HSE06 on r²SCAN geometries run on amorphous InGaZnO4 (cooled at 3 K/ps), O atom (bonded to 1 In, 1 Ga and 2 Zn; 3.32 Å from the defect) at interstitial H (charge -1; as a hydroxyl; nearest metals Zn at 2.3 Å, Zn at 2.6 Å, Zn at 2.6 Å, In at 2.7 Å and Zn at 2.9 Å) (remark: such values missed their lab check; a learned potential made the glass; metals trap two of the electrons, and in HSE06 such forms are almost never as stable as charge +1; includes a lasting rearrangement of the glass) finished: quadrupole coupling C_Q of ¹⁷O = 2.63 MHz